DFT results

Formula	Symmetry	System	Functional	Remark	Result
an N dangling bond (backed by three Ga) with Se in place of the N near the interface of SiO2 on the polar faces of GaN	-	1.0 Å into the GaN from interface 2, the N face, (000-1), of GaN against SiO2	hybrid DFT (HSE06)	one site in one model; a metastable level; this method missed its lab check	transition level above valence band of GaN (+1/0) 0.23 eV
Ti2CN	I4_1/amd, No. 141	B interstitial, most stable site, B next to 1 N and 2 C and 1 Ti	DFT (r2SCAN)	-	Bader charge of B 1.38 e; Bader volume of B 3.0 Å³